formula & symmetry & system & method & remark & result \\
\hline
CrSi2-type niobium digermanide & - & dilute-limit Co incorporation & r2SCAN & it replaces Ge & heat of solution at saturation 1.44 eV; change of volume -1.9 Å³ per solute atom; solute moment 1.8 μB \\
LiNbO3-type ZnSnO3 & R3c & N on O's site & r2SCAN with HSE06 band edges & - & transition level above valence band (0/-1) 2.30 eV; transition level below conduction band (0/-1) 0.85 eV \\
Zn4P6N12S & I-43m & N vacancy & HSE06 & further charges may be stable & transition level above valence band (-2/-3) 5.80 eV; transition level below conduction band (-2/-3) 0.02 eV \\
LiBeN & P21/c & Si on N's site & r2SCAN with HSE06 band edges & - & zero phonon line (hole capture at charge -1) 2.54 eV; relaxation energy (hole capture at charge -1) 0.66 eV; mean phonon energy (hole capture at charge -1) 81 meV; lower bound on the Huang Rhys factor (hole capture at charge -1) 8.2; classical barrier to nonradiative capture (hole capture at charge -1) 1.33 eV; emission peak if radiative (hole capture at charge -1) 1.88 eV \\
Sc2Rh5ZnB2 & P4/mbm & (210) surface, ending in Rh2B2 over Rh & r2SCAN & - & work function 4.73 eV \\
wurtzite gallium mononitride & - & Ge-on-Ga substitution next to a H interstitial & HSE06 & - & binding energy (positive if they attract) (Ge_Ga(+1) + H_i(+1) → Ge_Ga–H_i(+2)) -0.44 eV; binding energy (positive if they attract) (Ge_Ga(+1) + H_i(-1) → Ge_Ga–H_i(0)) 0.71 eV \\
HfZrO4 & Pc & F on O's site next to La on Hf's site, an ordered alloy & r2SCAN & - & lowest energy found relative to the nearest pair (charge 0, 3.55 Å apart) 0.14 eV; lowest energy found relative to the nearest pair (charge 0, 3.74 Å apart) 0.15 eV; lowest energy found relative to the nearest pair (charge 0, 4.45 Å apart) 0.14 eV; lowest energy found relative to the nearest pair (charge 0, 4.74 Å apart) 0.12 eV; lowest energy found relative to the nearest pair (charge 0, 4.77 Å apart) 0.20 eV; lowest energy found relative to the nearest pair (charge 0, 4.81 Å apart) 0.11 eV \\
Ni4B3 & C2/c, #15 & dilute La-on-Ni substitution & r2SCAN & - & heat of solution at saturation 5.66 eV; change of volume 18.1 Å³ per solute atom \\